At the DFT (r2SCAN) level, SnGeO4 in Cmmm shows a bulk modulus of 230 GPa.
According to DFT (r2SCAN), Fe3MoSi2 in P4/mmm (-0.8% [001] uniaxial strain) has a density of states within about 0.2 eV of the Fermi level of 0.425 states/eV per atom, an energy relative to the unstrained cell of 0.771 meV/atom and a uniaxial stress, positive in tension of -2.923 GPa.
At the hybrid DFT (HSE06) level, VWP2 in P-3m1 shows a formation energy of -0.72 eV per atom.
At the PET-OMat-S (machine-learned potential) level, AlC2RuZr4 in P-6m2 shows an elastic constant C44 of 50.24 GPa, a Poisson's ratio (Hill average) of 0.294, a longitudinal speed of sound in a polycrystal of 5.854 km/s, a transverse speed of sound in a polycrystal of 3.164 km/s and an elastic Debye temperature of 412.4 K.
At the PET-OMAD-S (machine-learned potential) level, PtCu3 in Cmmm (remark: without LO-TO splitting) shows a highest zone-center phonon of 255 cm⁻¹.
According to DFT (PBEsol), BaMgOSr2 in P4/mmm has a density of states within about 0.2 eV of the Fermi level of 0.612 states/eV per atom.
According to PET-MAD-S 1.6 (machine-learned potential), Al5N2As3 in Imm2 (on the lattice of Ga5N2As3) (remark: without LO-TO splitting) has a highest zone-center phonon of 678 cm⁻¹.
At the DFT (LDA) level, stannite CdCu2SnTe4 (-1.6% [001] uniaxial strain) shows a volume of 28.2 Å³ per atom.
At the DFT (PBEsol) level, CCo2MgNi in P4/mmm shows a volume of 10.4 Å³ per atom.
According to HSE06+D3, Br3Te in Cm has a lowest optical phonon at the zone centre (negative if imaginary) of 21.60 cm⁻¹.
According to DFT (r2SCAN), S3SeSn8Te4 in R-3m (in the Pb8S3SeTe4 lattice) has a mean distance to the nearest neighbour of 3.086 Å and a mean distance from the Sn site to its 6 nearest neighbours of 3.141 Å.
At the DFT (PBEsol) level, CdMgS4Zn2 in R3m shows a lowest optical phonon at the zone centre (negative if imaginary) of 36.89 cm⁻¹, a mean electronic relative permittivity of 5.606, a lattice thermal conductivity across the c axis at 300 K of 10.22 W/(m K) and a long-wavelength refractive index (mean over directions) of 2.368.
According to CHGNet 0.3.0 (machine-learned potential), Ru2Si in Fm-3m has a lowest optical phonon at the zone centre (negative if imaginary) of 140.2 cm⁻¹.
At the HSEsol level, Rb2SrSnS4 in I-42m (on the lattice of K2SrSnS4) shows a calculated smallest direct gap of 3.367 eV.
At the r²SCAN+SOC level, TaW4 in R-3m (under biaxial strain of +2% in the (11-20) plane, other dimensions fixed) shows a calculated band gap of 0.00 eV.
According to TM, Be3CdS3Se in Pmm2 (+1.5% [100] uniaxial strain) has a calculated band gap of 2.60 eV.
At the DFT (PBEsol) level, AlGa2N4Y in Pm shows a bulk modulus of 160 GPa.
At the hybrid DFT (HSE06) level, Ba2CuP2Zn in P-6m2 shows an elastic constant C13 of 29.03 GPa, an elastic constant C33 of 93.76 GPa, an elastic constant C44 of 37.88 GPa, a largest spin moment on one atom of 0.095 μB, a Poisson's ratio (Hill average) of 0.215 and a longitudinal speed of sound in a polycrystal of 4.511 km/s.
According to DD-PBE0, Al2B3N5 in I-4m2 (at 8 GPa) has a calculated smallest direct gap of 5.170 eV.
At the DFT (r2SCAN) level, Ta2Ge in I4/mcm shows a density of states within about 0.2 eV of the Fermi level of 0.560 states/eV per atom, a shear modulus (Hill average) of 95.92 GPa, a Young's modulus (Hill average) of 250.5 GPa, an elastic constant C11 of 318.4 GPa, an elastic constant C12 of 174.6 GPa and an elastic constant C13 of 167.9 GPa.
According to evGW0@r²SCAN, CdHgZn2S4 in Cm (+0.75% uniaxial strain along [010]) has a calculated smallest direct gap of 2.204 eV.
According to DFT (PBEsol), Ta4CoP in I422 has a formation energy of -0.62 eV per atom.
At the HISS level, CGa4O4 in I-4 shows a volume of 12.8 Å³ per atom.
At the HSE12s level, Pd5Ti3 in P4/mmm (biaxially strained by +0.8% in the (110) plane) shows an energy relative to the unstrained cell of 1.893 meV/atom and a mean in-plane stress, positive in tension of 2.418 GPa.
At the N12 level, Ba4SeS2Te in Pmmm (+1.5% uniaxial strain along [001]) shows an energy relative to the unstrained cell of 1.102 meV/atom and a uniaxial stress, positive in tension of 0.723 GPa.
At the HSE03 level, AgAu2Cu2 in C2/c (biaxially strained by +0.75% in the (001) plane) shows a calculated band gap of 0.00 eV.
According to DFT (r2SCAN), Ga2NbPd2Zr in Pm has a volume of 16.2 Å³ per atom.
According to DFT (r2SCAN), Ag2AsS4Zn in I-42m has a formation energy of -0.26 eV per atom.
According to hybrid DFT (HSE06), Zr3CuAu2Ga3Sn3 in P-1 (-1% biaxial strain in the (010) plane) has a volume of 18.6 Å³ per atom.
According to OFR2, Sc3Y2GaN6 in P-6m2 has a volume of 14.3 Å³ per atom.
According to DFT (r2SCAN), Sn4PbS2Se3 in Imm2 (at 1 GPa) has a lowest optical phonon at the zone centre (negative if imaginary) of -85.27 cm⁻¹.
At the PET-MAD-S 1.6 (machine-learned potential) level, Ba3Cu2Mg2P4 in P-3m1 shows a volume of 24.1 Å³ per atom.